Q: What does r2SCAN on r2SCAN+rVV10 geometries give for a surface W atom (bonded to 10 W, and to C and In of the adsorbate; level with the adsorbate-free surface's top heavy atom) beside the adsorbed product of the step InMe3 → InMe2* + Me* on pristine W(110) (coverage 0.88 per nm²) (remark: the product may have lower forms)?
A: The ground-state q_Bader(W) is 0.21 e and the final-state partial charge on W from Bader analysis, including the charge of the core hole is -0.38 e.